First-principles data

* Li4NbS2Cl3 (space group R-3m, #166): r2SCAN+rVV10 density 3.07 g/cm³, energy above competing phases 17 meV/atom, cohesive energy 4.20 eV/atom
* RbAu2Br7 (space group C2/c): r2SCAN+rVV10 density 5.37 g/cm³, energy above competing phases 28 meV/atom, cohesive energy 2.44 eV/atom